1. polar orthorhombic ZrO₂ (space group 29) with cation-site Er at 6.25% and compensating O vacancies on 1.56% of the O sublattice, (001) film at -2% biaxial strain, one quasi-random Zr30Er2O63 cell, uniform polarization reversal with the polar and spacer layers swapping roles: r²SCAN+rVV10 (remark: 4f levels left out) volume per cation site (at the transition state) 33.29 Å³, calculated band gap (at the transition state) 3.99 eV